Calculated properties

[r²SCAN+rVV10] Ru(0001) with no preadsorbed species, band of the antisymmetric C-H stretch of CH3 bonded to C (2 modes per cell) at the reacting site after the step EtSH → SEt* + H* (EtSH dissociates at a bond to H), 1.0 nm² cell (remark: such values missed their lab check in r2SCAN+rVV10; the product may have lower forms): harmonic band position averaged over modes with intensities as weights = 3094 cm-1, fundamental frequency in the Morse oscillator model = 2965 cm-1, ν̃_harm with H replaced by ²H = 2291 cm-1